Compound, Symmetry, Case, Theory, Substitution energy [eV]
Pt2Te, P63/mmc, "P substituting for Te, 1 in 8", MACE-MPA-0 (machine-learned potential), -0.31